Relaxed structures from a DFT study of B on Mg's site next to F on O's site in MgO (Fm-3m)

They can include metastable forms, forms that only their symmetry keeps from distorting, and reference structures, such as a clean host or a free molecule. Many lattices were held, and may come from another functional. Learned potentials proposed many of the starting structures, and made any amorphous part.

A supercell with the defect (1 B, 1 F, 38 Mg and 38 O atoms, charge -1, net moment 1 μB), relaxed in r2SCAN:
78
Lattice="-6.3057 4.2038 -6.3057 4.2038 6.3057 -6.3057 6.3057 -4.2038 -6.3057" pbc="T T T"
Mg 2.103 4.219 -14.701
O 4.199 4.176 -14.68
Mg 6.32 4.2 -14.697
O 2.094 6.302 -14.698
Mg 2.03 2.029 -12.612
O 4.191 2.101 -12.613
Mg 6.245 2.118 -12.617
O 8.192 2.102 -12.607
O 0.004 2.259 -12.626
Mg 0.001 4.236 -12.59
O 2.113 4.225 -12.611
Mg 4.189 4.181 -12.624
O 6.282 4.223 -12.613
O -0.002 6.315 -12.606
Mg 2.092 6.304 -12.623
Mg 0.09 8.406 -12.604
Mg 2.039 -0.017 -10.555
Mg 0.006 2.031 -10.578
Mg 8.487 2.097 -10.579
O 4.213 -0.004 -10.491
Mg 6.305 0.026 -10.518
O 8.405 0.006 -10.499
O -2.089 2.094 -10.525
O 2.103 2.098 -10.515
Mg 4.184 2.067 -10.534
O 6.268 2.106 -10.505
Mg -2.105 4.189 -10.498
O 0.001 4.222 -10.501
Mg 2.08 4.207 -10.527
O 4.197 4.221 -10.53
Mg 6.331 4.192 -10.537
O -2.115 6.285 -10.482
Mg -0.002 6.316 -10.488
O 2.109 6.308 -10.521
O 0.019 8.4 -10.49
Mg -2.099 8.458 -10.413
O 0.011 0 -10.31
Mg 4.22 4.105 -8.524
O 4.221 -2.103 -8.398
Mg 6.306 -1.981 -8.359
Mg 0.005 0.014 -8.368
O 2.125 -0.001 -8.385
Mg 4.192 0.003 -8.408
O 6.305 0.043 -8.418
Mg -2.079 2.088 -8.434
O 0.007 2.125 -8.396
Mg 2.085 2.091 -8.415
O 4.198 2.1 -8.401
Mg 6.325 2.1 -8.429
O -2.103 4.186 -8.42
Mg -0.007 4.207 -8.432
O 2.105 4.193 -8.424
O 6.344 4.163 -8.445
O -4.229 6.293 -8.401
Mg -2.124 6.28 -8.404
O -0.018 6.306 -8.42
Mg -4.262 4.16 -8.325
Mg 2.134 6.293 -8.324
B 4.247 5.355 -6.659
Mg 4.276 -2.17 -6.306
O 0.007 0.009 -6.341
Mg 2.127 -0.012 -6.315
O 4.196 0.01 -6.299
Mg 4.2 2.044 -6.273
O -2.073 2.074 -6.311
Mg 0.005 2.134 -6.327
O 2.108 2.118 -6.309
O -4.038 4.166 -6.29
Mg -2.068 4.19 -6.309
O -0.025 4.205 -6.324
Mg 2.034 4.245 -6.295
O 4.239 4.053 -6.097
Mg 0 0.033 -4.376
O 0.008 2.169 -4.271
O 2.087 -0.008 -4.209
Mg -2.081 2.106 -4.189
Mg 2.095 2.104 -4.196
F -0.039 0.354 -2.53

A supercell with the defect (1 B, 1 F, 38 Mg and 38 O atoms, charge -1, net moment 1 μB), relaxed in HSE06:
78
Lattice="-6.3057 4.2038 -6.3057 4.2038 6.3057 -6.3057 6.3057 -4.2038 -6.3057" pbc="T T T"
Mg 2.103 4.219 -14.7
O 4.199 4.176 -14.679
Mg 6.32 4.201 -14.696
O 2.095 6.301 -14.698
Mg 2.03 2.028 -12.613
O 4.191 2.102 -12.614
Mg 6.244 2.119 -12.616
O 8.189 2.102 -12.609
O 0.004 2.261 -12.626
Mg 0.001 4.236 -12.59
O 2.114 4.225 -12.611
Mg 4.189 4.181 -12.624
O 6.281 4.225 -12.613
O -0.003 6.316 -12.606
Mg 2.092 6.303 -12.623
Mg 0.097 8.406 -12.604
Mg 2.039 -0.018 -10.557
Mg 0.007 2.03 -10.579
Mg 8.489 2.096 -10.583
O 4.213 -0.004 -10.49
Mg 6.304 0.027 -10.517
O 8.404 0.006 -10.499
O -2.087 2.093 -10.527
O 2.103 2.098 -10.515
Mg 4.184 2.067 -10.535
O 6.267 2.106 -10.505
Mg -2.105 4.189 -10.499
O 0 4.223 -10.502
Mg 2.079 4.207 -10.528
O 4.197 4.221 -10.532
Mg 6.332 4.191 -10.539
O -2.116 6.286 -10.483
Mg -0.002 6.317 -10.488
O 2.108 6.308 -10.521
O 0.02 8.4 -10.489
Mg -2.099 8.459 -10.409
O 0.012 0 -10.309
Mg 4.222 4.106 -8.53
O 4.22 -2.102 -8.398
Mg 6.306 -1.98 -8.357
Mg 0.005 0.014 -8.367
O 2.125 0 -8.385
Mg 4.192 0.004 -8.408
O 6.305 0.043 -8.418
Mg -2.077 2.087 -8.435
O 0.007 2.126 -8.396
Mg 2.085 2.092 -8.415
O 4.198 2.102 -8.401
Mg 6.327 2.101 -8.43
O -2.103 4.186 -8.421
Mg -0.008 4.207 -8.433
O 2.104 4.194 -8.423
O 6.348 4.162 -8.446
O -4.229 6.293 -8.4
Mg -2.124 6.279 -8.405
O -0.02 6.307 -8.422
Mg -4.258 4.157 -8.324
Mg 2.127 6.293 -8.325
B 4.248 5.342 -6.658
Mg 4.276 -2.171 -6.306
O 0.008 0.01 -6.34
Mg 2.127 -0.012 -6.315
O 4.195 0.011 -6.3
Mg 4.2 2.045 -6.273
O -2.071 2.072 -6.31
Mg 0.005 2.134 -6.327
O 2.108 2.12 -6.309
O -4.038 4.165 -6.291
Mg -2.07 4.19 -6.308
O -0.027 4.204 -6.324
Mg 2.027 4.246 -6.295
O 4.241 4.059 -6.091
Mg 0 0.034 -4.375
O 0.008 2.169 -4.27
O 2.087 -0.008 -4.209
Mg -2.081 2.106 -4.187
Mg 2.094 2.104 -4.196
F -0.043 0.35 -2.523

A supercell with the defect (1 B, 1 F, 38 Mg and 38 O atoms, charge -1, net moment 1 μB), relaxed in PBEsol:
78
Lattice="-6.3057 4.2038 -6.3057 4.2038 6.3057 -6.3057 6.3057 -4.2038 -6.3057" pbc="T T T"
Mg 2.104 4.217 -14.703
O 4.199 4.175 -14.68
Mg 6.32 4.199 -14.698
O 2.095 6.3 -14.699
Mg 2.029 2.03 -12.612
O 4.187 2.099 -12.613
Mg 6.244 2.116 -12.617
O 8.198 2.101 -12.61
O 0.004 2.258 -12.626
Mg 0.001 4.236 -12.591
O 2.114 4.222 -12.611
Mg 4.19 4.179 -12.624
O 6.283 4.222 -12.613
O -0.004 6.315 -12.607
Mg 2.092 6.302 -12.624
Mg 0.091 8.403 -12.606
Mg 2.039 -0.017 -10.553
Mg 0.006 2.031 -10.578
Mg 8.488 2.096 -10.58
O 4.211 -0.004 -10.492
Mg 6.306 0.026 -10.519
O 8.408 0.003 -10.502
O -2.09 2.094 -10.524
O 2.103 2.099 -10.514
Mg 4.184 2.071 -10.531
O 6.271 2.105 -10.506
Mg -2.105 4.188 -10.499
O 0 4.221 -10.501
Mg 2.082 4.205 -10.525
O 4.198 4.219 -10.528
Mg 6.329 4.191 -10.535
O -2.115 6.289 -10.487
Mg -0.002 6.315 -10.489
O 2.107 6.306 -10.521
O 0.018 8.398 -10.492
Mg -2.098 8.457 -10.418
O 0.011 0 -10.312
Mg 4.221 4.117 -8.507
O 4.218 -2.102 -8.4
Mg 6.305 -1.982 -8.358
Mg 0.005 0.012 -8.366
O 2.125 -0.002 -8.387
Mg 4.193 0.002 -8.409
O 6.305 0.043 -8.419
Mg -2.078 2.087 -8.434
O 0.007 2.126 -8.397
Mg 2.086 2.091 -8.416
O 4.198 2.101 -8.4
Mg 6.325 2.1 -8.43
O -2.107 4.186 -8.419
Mg -0.007 4.207 -8.431
O 2.108 4.194 -8.42
O 6.343 4.162 -8.44
O -4.229 6.292 -8.402
Mg -2.125 6.279 -8.405
O -0.019 6.305 -8.421
Mg -4.265 4.159 -8.326
Mg 2.131 6.293 -8.327
B 4.258 5.395 -6.633
Mg 4.275 -2.17 -6.306
O 0.008 0.008 -6.342
Mg 2.127 -0.013 -6.315
O 4.196 0.007 -6.3
Mg 4.201 2.044 -6.277
O -2.072 2.073 -6.31
Mg 0.007 2.133 -6.327
O 2.11 2.119 -6.31
O -4.049 4.163 -6.289
Mg -2.071 4.189 -6.308
O -0.024 4.205 -6.324
Mg 2.038 4.246 -6.298
O 4.244 4.066 -6.117
Mg 0 0.028 -4.375
O 0.008 2.167 -4.268
O 2.086 -0.008 -4.207
Mg -2.082 2.105 -4.189
Mg 2.094 2.103 -4.196
F -0.049 0.346 -2.524

A supercell with the defect (1 B, 1 F, 38 Mg and 38 O atoms, charge -1, net moment 1 μB), relaxed in RPBE:
78
Lattice="-6.3057 4.2038 -6.3057 4.2038 6.3057 -6.3057 6.3057 -4.2038 -6.3057" pbc="T T T"
Mg 2.104 4.216 -14.704
O 4.2 4.175 -14.682
Mg 6.319 4.199 -14.7
O 2.093 6.301 -14.702
Mg 2.029 2.031 -12.611
O 4.187 2.1 -12.612
Mg 6.248 2.116 -12.616
O 8.209 2.101 -12.608
O 0.003 2.245 -12.627
Mg 0.002 4.232 -12.592
O 2.113 4.22 -12.612
Mg 4.19 4.179 -12.624
O 6.285 4.222 -12.613
O -0.005 6.314 -12.608
Mg 2.09 6.302 -12.624
Mg 0.083 8.407 -12.606
Mg 2.039 -0.016 -10.553
Mg 0.005 2.032 -10.578
Mg 8.486 2.097 -10.578
O 4.211 -0.004 -10.492
Mg 6.307 0.026 -10.519
O 8.407 0.002 -10.501
O -2.091 2.095 -10.522
O 2.104 2.101 -10.512
Mg 4.185 2.075 -10.528
O 6.274 2.106 -10.506
Mg -2.106 4.187 -10.498
O 0 4.218 -10.501
Mg 2.083 4.204 -10.524
O 4.199 4.222 -10.525
Mg 6.328 4.193 -10.534
O -2.114 6.288 -10.488
Mg -0.002 6.314 -10.49
O 2.106 6.305 -10.52
O 0.016 8.398 -10.493
Mg -2.098 8.458 -10.422
O 0.01 0.001 -10.32
Mg 4.22 4.127 -8.496
O 4.218 -2.105 -8.401
Mg 6.305 -1.985 -8.359
Mg 0.005 0.012 -8.371
O 2.125 -0.002 -8.389
Mg 4.193 0.001 -8.409
O 6.304 0.042 -8.418
Mg -2.08 2.089 -8.432
O 0.008 2.126 -8.399
Mg 2.088 2.091 -8.417
O 4.199 2.102 -8.399
Mg 6.323 2.101 -8.428
O -2.108 4.187 -8.417
Mg -0.006 4.207 -8.429
O 2.111 4.196 -8.419
O 6.338 4.166 -8.438
O -4.229 6.291 -8.402
Mg -2.125 6.279 -8.405
O -0.016 6.305 -8.42
Mg -4.27 4.16 -8.323
Mg 2.133 6.292 -8.327
B 4.257 5.41 -6.634
Mg 4.274 -2.17 -6.306
O 0.008 0.007 -6.345
Mg 2.127 -0.013 -6.316
O 4.197 0.003 -6.301
Mg 4.201 2.043 -6.279
O -2.073 2.074 -6.311
Mg 0.008 2.133 -6.328
O 2.11 2.117 -6.31
O -4.054 4.167 -6.286
Mg -2.071 4.191 -6.306
O -0.022 4.206 -6.323
Mg 2.047 4.245 -6.297
O 4.237 4.065 -6.122
Mg -0.001 0.027 -4.38
O 0.008 2.165 -4.266
O 2.087 -0.008 -4.207
Mg -2.083 2.105 -4.191
Mg 2.095 2.102 -4.196
F -0.044 0.333 -2.522
